Calculated properties

Q: What does r2SCAN give for Ti3Sb (Cmcm)?
A: The maximum spin moment within an atomic sphere is 0.66 Bohr magnetons.

Task: estimate the r2SCAN+rVV10 result for Y5CoTe2 (Pnma).
Answer: maximum spin moment within an atomic sphere 1.15 Bohr magnetons and energy change from the most favourable altermagnetic order to the most favourable competing order -34 meV per magnetic atom